Computed values

r2SCAN predicts that Pd on Si's site in CoSi (P213) (remark: it's magnetic in only some functionals) has a relaxation volume (216-site supercell) of 8.2 Å³, a distance from the defect atom to the nearest Co atom of 2.49 Å and a Bader charge of the Pd defect atom of -0.51 e.
RPBE on rescaled PBEsol geometries gives cleavage through a sheet of Re on Co sites in the (0001) plane of Co (P6<sub>3</sub>/mmc) (Γ_Re = 4.78 nm⁻² (1 per 4 primitive 2D cells), cell charge q = 0, cleaved between atomic planes spaced by 1.98 Å) (remark: not checked against measurements) a relaxed work of separation (both faces together) of 4.03 J/m².
PBEsol ΔSCF on r2SCAN geometries gives an O atom (bonded to 3 Ta at 1.97 to 2.75 Å and 1 Ti at 2.07 Å; 2.1 Å into the amorphous Ta2O5 from the electrode's outer plane) in a stack of amorphous Ta2O5 between TiN(001) electrodes (remark: atoms' shifts narrowly missed their lab check; one small model of the interface; the oxide's binding energies are probably too high) a core-level O 1s binding energy (from the Fermi level, calibrated to one measured line) of 530.76 eV.
rev-vdW-DF2 gives the reaction Ru(C6H6)(chd)* → Ru(C6H6)* + chd* on Ru(0001) precovered with 7.5 NH per nm² (1.59 nm² cell, chd: 1,3-cyclohexadiene) (remark: DFT didn't follow the whole path) a Ru-C distance in the transition state (breaking bond) of 2.47 Å, a magnitude of the transition state's imaginary frequency (rigid slab) of 70 cm-1, a net Bader charge on the adsorbate in the transition state of 0.38 e and a zero-point correction to the forward barrier of -0.09 eV.
transition-state theory on optB88-vdW//r2SCAN+rVV10 gives the reaction MoH(C5H5)2* + H2 → MoH2(C5H5)* + CpH on amorphous SiO2 with 4.1 OH per nm², carrying the product of O-H* + MoCp2H2 → O-MoH(C5H5)2* + H2 (surface cell area 1.45 nm², p = 10 Pa) (remark: not checked against measurements; from a constrained structure, not a true saddle; one patch of a glass that a learned potential made; the precursor's own reaction is doubtful; the slab has a lower form; with estimated vibrations) a Arrhenius activation energy of the reaction from the adsorbed state (250 °C) of 1.93 eV, a log10 of the rate constant of the reaction from the adsorbed state in s⁻¹ (250 °C) of -7.2 and a log10 of the reaction probability per collision (250 °C) of -19.6.
RPBE predicts that pseudomorphic Nb on Ir(110) (remark: the same calculation in r2SCAN+rVV10 missed its lab check on wetting) has an energy per atom to add monolayer 1 from the unstrained bulk metal (negative if it wets) of -0.98 eV, an energy per atom to add monolayer 2 from the unstrained bulk metal of 0.33 eV, an energy per atom to add monolayer 3 from the unstrained bulk metal of 0.17 eV, a change in surface energy from the first monolayer, against the bulk metal of -1.46 J/m², a binding energy per atom of the first monolayer against free atoms (positive if bound) of 7.36 eV and an energy per atom to bury the first monolayer under the substrate's top layer of -0.51 eV.
r2SCAN + SOC + Boltzmann transport predicts that Hf<sub>2</sub>PbC (P6<sub>3</sub>/mmc) (remark: the same calculation in r2SCAN missed its lab check) has an electron mean free path at 295 K, as ρλ over the phonon-limited resistivity (along a) of 7.38 nm, an electron mean free path at 295 K, as ρλ over the phonon-limited resistivity (along c) of 5.86 nm, a current-weighted electron mean free path at 295 K (along a) of 7.85 nm and a current-weighted electron mean free path at 295 K (along c) of 6.48 nm.
r2SCAN gives an O atom (bonded to 2 Ga and 2 Zn; 3.48 Å from the defect) at interstitial H (charge -1; as a hydroxyl; nearest metals Zn at 2.5 Å, In at 2.6 Å, Ga at 2.6 Å, Zn at 2.6 Å and Zn at 2.7 Å) in amorphous In-Ga-Zn oxide (In:Ga:Zn = 2:1:2) (remark: such values missed their lab check; a learned potential made the glass; it may ionize in a larger cell; metals trap two of the electrons, and in HSE06 such forms are almost never as stable as charge +1) a quadrupole coupling C_Q of ¹⁷O of 1.68 MHz and a field-gradient asymmetry η of 0.76.